First-principles data

Compound; Functional; d(F–Si) in the adsorbate [Å]; d(Si–H) in the adsorbate [Å]
surface-bound SiH2F2 on silicon-terminated CoSi2(111); rev-vdW-DF2; 1.60; 1.48
SiHF3 on Si-terminated RhSi(011) in the MnP structure, indexed with b < a < c; rev-vdW-DF2; 1.59; 1.47